tetragonal Mg-Rh-Al compound MgRh4Al3 [P4/mmm], v_Mg (q = 0) defect, 32-atom cell by v2-sregTM => DOS near EF (about ±0.4 eV) 0.267 states/eV per atom
rhombohedral Ta-Mo compound Ta3Mo2 [R-3m], v_Ta (q = 0) defect (next to 6 Mo and 8 Ta), 35-atom cell by r2SCAN-L => DOS near EF (about ±0.4 eV) 0.869 states/eV per atom
monoclinic Nb-Co compound NbCo5 [C2/c], Ru_Co defect (next to 10 Co and 2 Nb), 1 in 30 by r²SCAN => DOS near EF (about ±0.4 eV) 0.964 states/eV per atom, spin polarization near the Fermi level -52.39 %, net spin magnetic moment per cell 40.37 μ_B, highest spin magnetic moment among all atomic sites 1.702 μ_B
monoclinic barium indium telluride Ba2InTe4 [P21/m], In_Te (q = 0) defect (site 2 of 3), 28-atom cell by r²SCAN (remark: doubtful) => DOS near EF (about ±0.4 eV) 0.172 states/eV per atom
tetragonal Ti-Ta-Pt compound TiTa5Pt2 [P-4m2], Ta_Ti (q = 0) defect, 32-atom cell by PBEsol => DOS near EF (about ±0.4 eV) 0.876 states/eV per atom
YRhAl4Ge2 [R-3m], neutral Al-on-Ge antisite, 32-atom cell by r2SCAN+SOC => DOS near EF (about ±0.4 eV) 0.271 states/eV per atom
Zr5Si2As [Fmmm], Nb substituting for Zr (4-fold site), 1 in 20 by HISS => DOS near EF (about ±0.4 eV) 0.597 states/eV per atom
cubic Zr-Ta-Co compound ZrTaCo4 [F-43m], Y_Zr defect, 1 in 4 by PBEsol => DOS near EF (about ±0.4 eV) 1.326 states/eV per atom, spin polarization near the Fermi level -14.43 %, net spin magnetic moment per cell 5.49 μ_B, highest spin magnetic moment among all atomic sites 0.403 μ_B